Sr$_{2}$ZrNbO$_{6}$ (space group Fm-3m, cubic) / DFT (PBEsol) / electronic DOS in a window of about ±0.4 eV centered on the Fermi energy 0.204 states/eV per atom
BaFeO$_{3}$ (space group Pm-3m, cubic) / DFT (PBEsol) / electronic DOS in a window of about ±0.4 eV centered on the Fermi energy 0.263 states/eV per atom / spin polarization near the Fermi level -22.00 % / maximum spin magnetic moment on a single atom 2.886 μ_B